First-principles data

Formula, Symmetry, expt., Functional, Refractive index, Birefringence
V4Sr4O11, C2/m, -, "HSE06, on the structure from r2SCAN, of the electrons alone, at long wavelengths", 2.142, 0.147
tetragonal BaO2, -, "refractive index = 1.775 (at 589 nm, middle principal value)", "r2SCAN, of the electrons alone, at long wavelengths", 1.832, 0.069